First-principles data

[DFT (PBE)] GeO₄Ti (space group F4̄3m) (remark: doubtful): electron band mass = 3.34 m_0